Calculated properties

HSEsol run on RbPb₂₆Se₂₆F in I4mm, No. 107 finished: V/N = 28.4 A^3/atom
r2SCAN+rVV10 run on Bi₂In₃OF₁₃ in P1̄, No. 2 finished: K0 = 70 GPa
r²SCAN run on AgCdF₃ in Pnma, No. 62 finished: magnetization M = 0.00 μB per atom
the study of doping limits (r2SCAN, against HSE06's band edges) run on AgHg₂GaSe₄ in I4̄, No. 82 finished: p-type pinning energy relative to the VBM = 0.36 eV, n-type doping limit (E_CBM − EF) = -0.49 eV
r2SCAN+U+rVV10 run on Cu₁₃O₇ in P2/c, No. 13 finished: K0 = 121 GPa
r²SCAN run on CrRu₁₁AlGe₁₁ in P3, No. 143 finished: V/N = 14.2 A^3/atom
r²SCAN run on Ti3Ru3Pt2 in P2/m finished: V/N = 14.7 A^3/atom
r²SCAN run on Sr₅O₂(AsO₄)₂(100) surface in P42₁2, No. 90 finished: E_surf = 0.49 J m-2
r²SCAN run on SrNb2O4 in Pbcm, no spin finished: density ρ = 5.97 g/cm^3, cohesive energy = 6.61 eV atom⁻¹
r2SCAN+U run on Rb₂Fe₂SnSi₅O₁₆ in P1, No. 1 finished: V/N = 15.8 A^3/atom
r²SCAN run on Sr3P2 in C2/m finished: enthalpy of formation = -1.27 eV atom⁻¹ [measured: Sr3P2 (phase not stated): formation enthalpy = -152 kcal/mol (298 K)]
r²SCAN run on NaOH·H₂O in P2₁/c, No. 14 finished: area-normalized exfoliation energy = 11.3 meV Å⁻²
r2SCAN+rVV10 run on Mg4SnAs4 in P-43m finished: V/N = 25.3 A^3/atom
r2SCAN+rVV10 run on Si₄B₄O₇N₄H₂ in P1̄, No. 2 (remark: no self-trapped carrier was found) finished: EST(h⁺) = 0.00 eV
HSEsol run on CuIn₅S₈ in R3̄m, No. 166 finished: V/N = 21.6 A^3/atom
r2SCANh run on Ca₂PbSn(SO₄)₆ in R3, No. 146 finished: V/N = 14.8 A^3/atom